Simulation summary

crystal; space group; theory; bulk modulus K [GPa]; measured
silver gallium diselenide; P-4m2, #115; DFT-LDA; 67; AgGaSe2 (chalcopyrite, I-42d): bulk modulus 65 GPa